Simulation summary

We ran rev-vdW-DF2 on the reaction Ni(Me-amd)2* → Ni(Me-amd)* + Me-amd* on Al/Ni-terminated NiAl(110) precovered with 21.9 Ni per nm² (1.64 nm² cell, Me-amd: N,N'-dimethylacetamidinate) (remark: DFT didn't follow the whole path) and found that its stretched Ni-N bond length in the TS geometry (bond breaking) is 2.01 Å, its imaginary frequency of the transition state (magnitude, rigid slab) is 59 cm^-1 and its total net Bader charge of the adsorbed species in the TS geometry is -0.28 e. We ran rev-vdW-DF2 on the reaction Ni(iPr-amd)2* + H* → Ni(iPr-amd)* + HiPr-amd* on Al-terminated Ni2Al3(10-11) (HiPr-amd: N,N'-diisopropylacetamidine, iPr-amd: N,N'-diisopropylacetamidinate) (remark: the barrier may be far too high, as the path may not begin at the reactant's lowest pose) and found that its stretched Ni-N bond length in the TS geometry (bond breaking) is 2.94 Å, its length of the forming N-H bond in the transition state is 1.52 Å, its imaginary frequency of the transition state (magnitude, rigid slab) is 884 cm^-1, its total net Bader charge of the adsorbed species in the TS geometry is -3.11 e and its ZPE difference between transition state and initial state is -0.06 eV.